First-principles data

With AK13, we obtain for ScCu3Ga2O6 in P-3m1 a ⟨ε_∞⟩ of 5.251 and a long-wavelength refractive index n_∞ averaged over polarisation directions of 2.292. With SCAN, we obtain for HfGaSe in P4/nmm an electronic density of states near the Fermi level (within about 0.2 eV) of 0.435 states/eV per atom. Calculations on F6 Hg1 Pt1 in R-3 with PET-OMat-S (machine-learned potential) yield a G_Hill of 10.97 GPa, a VRH Young's modulus of 28.76 GPa, a C11 of 36.55 GPa, a C12 of 10.52 GPa, a C13 of 25.13 GPa and a C33 of 50.74 GPa. Calculations on Au1 Cs2 Na1 O1 in P4/mmm with MACE-MPA-0 (machine-learned potential) (remark: without LO-TO splitting) yield a highest-frequency Γ mode without LO–TO splitting of 431 cm⁻¹. With rVV10, we obtain for Ge1 Mg2 O4 Zn1 in Pmm2 a frequency of the lowest Γ-point optical mode (negative values denote imaginary frequencies) of -212.8 cm⁻¹. With HSE06 hybrid DFT, we obtain for Ga1 Ge5 in P-6m2 a calculated E_g of 0.00 eV. Calculations on AgCuHgGeTe4 in I-4 with r2SCAN meta-GGA yield a formation enthalpy of -0.14 eV atom⁻¹. Calculations on ZrVNi2Ge4 in P4mm with r2SCAN+rVV10 yield a net magnetic moment μ of 0.21 μ_B/atom. Calculations on Al1 In3 P1 Sb3 in R3m with HSE06 hybrid DFT yield a calculated E_g of 0.00 eV. With GGA-PBEsol, we obtain for ordered Mo0.75W0.25Ge2 in Immm a mean atomic volume of 14.9 Å^3/atom. With MS-B86bl, we obtain for Al3 Rh1 in Pmmn (remark: doubtful: it includes the strain energy of another functional's geometry) a formation enthalpy of -0.61 eV atom⁻¹. Calculations on Ir1 Rh1 S6 Sr1 in P312 with MACE-MPA-0 (machine-learned potential) yield a formation enthalpy of -0.53 eV atom⁻¹. With GGA-PBEsol, we obtain for Y3AgAl3Si2 in P-62m a mean atomic volume of 19.4 Å^3/atom. Calculations on ZnAu2Al in P63/mmc (on the lattice of MgAu2Al) with HSE06 hybrid DFT yield an electronic density of states near the Fermi level (within about 0.2 eV) of 0.184 states/eV per atom. Calculations on BaLaPt2Bi2 in P-3m1 with r2SCAN meta-GGA yield an electronic density of states near the Fermi level (within about 0.2 eV) of 0.380 states/eV per atom. Calculations on C1 Se1 Y2 in P6_3/mmc with mBEEF yield a formation enthalpy of -1.36 eV atom⁻¹. With LC-ωPBE, we obtain for Ga2Te2Se in I41md (remark: doubtful: the cell is unstable against strain in DFT) a C44 of 17.40 GPa, a Poisson's ratio (Voigt–Reuss–Hill average) of 0.301, a longitudinal sound velocity v_l (polycrystalline) of 3.045 km s⁻¹, an aggregate shear-wave velocity V_S of 1.626 km s⁻¹ and a Θ_D (elastic) of 167.9 K. Calculations on Ca1 Ge1 Si1 in Imma with HSE06 hybrid DFT yield a calculated E_g of 0.00 eV. Calculations on NbSi in Cmcm with GGA-PBEsol yield an electronic density of states near the Fermi level (within about 0.2 eV) of 0.556 states/eV per atom, a mean Fermi speed of 5.058 10⁵ m/s, a free-carrier plasma energy averaged over all directions of 5.418 eV and a mean ρ_0 × λ over crystal directions of 9.760 10⁻¹⁶ Ω m². Calculations on rutile stannic oxide in P4_2/mnm with HSE06 hybrid DFT yield a calculated smallest valence-to-conduction band gap at the same k-point of 2.927 eV. Experimentally, it has a band gap of 3.6 eV (bulk). Calculations on Au2 Hg2 Mg1 Y1 in P-3m1 with mBEEF yield an electronic density of states near the Fermi level (within about 0.2 eV) of 0.401 states/eV per atom. With DFT-LDA, we obtain for Sc4Zn3Mg in R-3m (remark: doubtful: it includes the strain energy of another functional's geometry) a formation enthalpy of -0.29 eV atom⁻¹. Calculations on Ba3SrGe2Te8 in Pm with B3LYP yield a calculated E_g of 1.56 eV. Calculations on Mg3Zn3GeO8 in C2/m with HSE06 hybrid DFT yield a calculated smallest valence-to-conduction band gap at the same k-point of 3.941 eV. Calculations on Nb2CuCS2 in P3m1 (-1% biaxial strain in the (11-20) plane) with TM yield an electronic density of states near the Fermi level (within about 0.2 eV) of 0.263 states/eV per atom. With PET-OMat-S (machine-learned potential), we obtain for CuSn2Sb in R-3m a frequency of the lowest Γ-point optical mode (negative values denote imaginary frequencies) of 48.85 cm⁻¹. With GGA-PBEsol, we obtain for Cu1 Ga5 Hf1 in P4/mmm a bulk modulus B of 98 GPa. With PET-OMat-S (machine-learned potential), we obtain for Ge1 Ni1 Si1 Zr1 in Pmn2_1 (remark: without LO-TO splitting) a highest-frequency Γ mode without LO–TO splitting of 344 cm⁻¹. Calculations on Au1 Na3 Se2 in R-3c with HSE06 hybrid DFT yield a calculated E_g of 2.90 eV. Calculations on bcc molybdenum with r2SCAN+D3(BJ) yield a calculated E_g of 0.00 eV. In the lab, it shows a band gap of 0 eV (a metal, no gap). Calculations on Pb1 Si1 Sn2 in I-42d (uniaxially strained by -1% along [110]) with GGA-PBEsol yield a calculated E_g of 0.00 eV. With MGGAC, we obtain for Mn1 Ni2 O6 in P-31m a net magnetic moment μ of 0.33 μ_B/atom.